Compound & Space group & System & Theory & Remark & Result & measured \\
\hline
Sn2GeSe6 & P-31m & pressure: 4.5 GPa & PBE+D3(BJ) & without LO-TO splitting & maximum zone-center phonon frequency (no LO-TO splitting) 251 cm⁻¹ & - \\
Fe3Hf2Si2P2 & Cmce & - & DFT-PBE & - & net magnetic moment μ 0.0 Bohr magnetons per atom & - \\
Ti2TaVSi4 & Pmmm & +1.5% uniaxial strain along [010], other dimensions held & DFT-r2SCAN & - & calculated energy gap 0.0 eV & - \\
wurtzite SiGe & P6_3mc & uniaxial strain ε = -4.5% along [11-20] & PW91 & - & V/N 21 Å³ per atom & - \\
LaNiIn2 & Cmmm & - & DFT (LDA) & doubtful: it includes the strain energy of another functional's geometry & enthalpy of formation -0.5 eV per atom & - \\
Li2CoMn3O8 & R3m & - & DFT-PBEsol & - & V/N 9 Å³ per atom & - \\
IrCo3 & P-6m2 & +2% biaxial strain in the (0001) plane, other dimensions held & revTPSS & - & calculated energy gap 0.0 eV & - \\
Ca3Ag3AsP2 & P-62m & ordering with P-62m symmetry, 44% of pairs unlike & r²SCAN+D3(BJ)-ATM & - & energy difference ΔE with respect to the P-62m arrangement having 67% dissimilar-atom pairs 3.925 meV/atom & - \\
ZnGaAlO4 & Imma & (001) biaxial strain, ε = +0.5% & DFT-PBEsol & - & V/N 10 Å³ per atom & - \\
ε-FeSi-type nickel monosilicide & - & +2.4% biaxial strain in (001), no Poisson relaxation & DFT-PBEsol & - & average nearest-neighbor distance 2.375 Å; shortest Ni–neighbor distance in the first coordination shell 2.375 Å; maximum first-shell bond length around nickel 2.478 Å & - \\
Cd2Cl3Br & P-6m2 & - & PET-OMAD-S+D3(BJ) (machine-learned potential) & without LO-TO splitting & maximum zone-center phonon frequency (no LO-TO splitting) 311 cm⁻¹ & - \\
ScYN2 & C2/m & - & LAK & - & calculated energy gap 0.6 eV & - \\
Pt2Ag2AlAs & P4mm & - & LAK & - & calculated energy gap 0.0 eV & - \\
hexagonal close-packed ruthenium & - & +2.25% biaxial strain in (10-10), no Poisson relaxation & GFN1-xTB (tight binding) & - & energy relative to the unstrained structure 22.76 meV/atom; mean in-plane normal stress in the tension-positive convention 10.39 GPa & - \\
cubic BTO & - & uniaxial strain ε = +1% along [110] & DFT-PBEsol & - & lowest q = 0 optical phonon frequency ν_opt (minus sign if imaginary) -210.1 cm⁻¹; one-third of the trace of the high-frequency dielectric tensor 6.738; mean long-wavelength refractive index 2.596 & unstrained BaTiO3 (P4mm): electronic permittivity = 5.8 (square of refractive index); unstrained BaTiO3 (cubic, Pm-3m): refractive index = 2.4 (single crystal, approximate, above Curie point, interferometry) \\
α-LiH2N & - & (110) biaxial strain, ε = -1.5% & DFT-PBEsol & - & lowest q = 0 optical phonon frequency ν_opt (minus sign if imaginary) 107.7 cm⁻¹; one-third of the trace of the high-frequency dielectric tensor 2.845; mean long-wavelength refractive index 1.687 & - \\